Calculated properties

crystal	space group	functional	alloy formation enthalpy from the R3 parent compounds KInI3 and KInBr3 [meV atom⁻¹]
K2In2I5Br	P1	HSE06	3.606